Computed values

| Compound | System | Theory | Remark | Reaction energy of the ligand uptake step [eV] |
|---|---|---|---|---|
| clean amorphous Al₂O₃ surface | reaction Al* + H(Me2amd)(g) → Al(Me2amd)* + H* (on O) (Me2amd = N,N'-dimethylacetamidinate) at a top Al atom (originally bonded to 3 O), 1.11 nm² slab cell | r²SCAN+rVV10 | not checked against measurements; one patch of a glass that a learned potential made | -2.81 |
| chlorinated monoclinic HfO2(-111), with 9.2 Cl per nm² | reaction HfBr2* + Cl* + HBr(g) → HfBr3* + HCl(g) at a top Hf atom (originally bonded to 4 O and 3 Cl), 1.31 nm² cell | ωB97M-V//r²SCAN+rVV10 | not checked against measurements; includes the strain of a crowded layer; may include a rearrangement of the surface | 0.02 |